{"compound": "BaRa2Al3Si3H3", "space_group": "R3", "method": "PET-MAD-S 1.6 (machine-learned potential)", "volume [Å³ per atom]": 23}